compound; space group; theory; surface energy [J m-2]
(21-1) Ni6O9V2 surface; P-1; r²SCAN; 1.18